{"formula": "C20H16Br2CuN8S2", "sg": "P-1", "xc": "r²SCAN+rVV10", "average on-site plus induced spin moment μ_s per Cu [μB]": 1}
{"formula": "In2FeTe4", "sg": "I-4", "xc": "r²SCAN+rVV10", "distance between the nearest iron and tellurium atoms [Å]": 2.63, "distance between the nearest indium and tellurium atoms [Å]": 2.81}
{"formula": "ZnIrNi6", "sg": "P4/mmm", "xc": "DFT-r2SCAN", "avg. Bader charge (Ni) [e]": 0.04, "avg. Bader charge (Ir) [e]": -0.51, "avg. Bader charge (Zn) [e]": 0.29}
{"formula": "AlHg2AgTe4", "sg": "I-42m", "xc": "r²SCAN+rVV10", "m_e* (DOS) [m0]": 0.060, "conduction band effective density of states N_c at 300 K [cm^-3]": 3.7e+17, "spacing of the two lowest CBs [eV]": 1.94, "effective mass of holes [m0]": 0.64, "hole density-of-states effective mass [m0]": 1.8, "effective DOS N_v (T = 300 K) [cm^-3]": 5.9e+19}
{"formula": "ZnCa2BaS4", "sg": "Cmcm", "xc": "DFT-r2SCAN", "energy above hull (E_hull) [meV/atom]": 27, "cohesive energy per atom [eV atom⁻¹]": 4.50, "theoretical density [g cm⁻³]": 3.52}
{"formula": "In4Mg2Sr", "sg": "I4/mmm", "xc": "DFT-r2SCAN", "ε_1 at 633 nm": -15, "optical dielectric constant (imaginary part, 633 nm)": 27}
{"formula": "YRhAgIn", "sg": "F-43m", "xc": "DFT-r2SCAN", "wavelength of the dip in reflectivity [nm]": 400, "reflectivity at the dip [%]": 32}
{"formula": "Tb2CuS2O14Te2", "sg": "P-1", "xc": "DFT-r2SCAN", "conduction-band effective mass 15° off the bc-plane normal [m0]": 39}
{"formula": "YbRhGe", "sg": "Pnma", "xc": "DFT-r2SCAN", "volume-normalized absorption cross section of a small nanosphere in water (400–700 nm) [μm²/μm³]": 19, "volume-normalized absorption cross section of a small nanosphere in water (700–1350 nm) [μm²/μm³]": 6.4}
{"formula": "Cs2NaMoBr6", "sg": "Fm-3m", "xc": "r²SCAN+U+rVV10", "energy separation to the next valence band of the same spin [eV]": 0.11}
{"formula": "VPO4·2H2O", "sg": "P2_1/c", "xc": "DFT-HSE06", "maximum absolute local magnetic moment on V (atomic-sphere integration) [μB]": 1.55}
{"formula": "ScHf2ZrN4", "sg": "P2/m", "xc": "DFT-r2SCAN", "shear modulus [GPa]": 177, "tensile modulus [GPa]": 432, "Poisson's ratio σ": 0.22, "theoretical density [g cm⁻³]": 9.79, "bulk modulus under hydrostatic loading [GPa]": 258, "A_U": 0.13}